First-principles data

| Formula | Space group | Method | Result |
|---|---|---|---|
| La2Rh4GeAs3 | P-4m2, tetragonal | r2SCAN meta-GGA | formation energy -1.04 eV per atom |
| LiBi4Nb3O14 | C2/c, monoclinic | r2SCAN meta-GGA | field gradient Vzz (Li) -0.195 ×10²¹ V/m²; field gradient's asymmetry (Li) 0.07; quadrupole coupling size (Li) 0.189 MHz; highest NQR line (Li) 0.094 MHz |